Simulation summary

monoclinic Na2Cd2TeO6 (space group C2/m)
functional: r²SCAN shifted to the HSE06 gap
refractive index at 589 nm approximately along c*: 1.79
refractive index along the b axis at 589 nm: 1.88
refractive index n at 4° from [100] (λ = 589 nm): 1.88

scheelite-type RbRuO4
functional: r²SCAN shifted to the HSE06 gap
refractive index for 589 nm light polarised normal to the c axis: 1.94
RI at 589 nm (along c): 2.14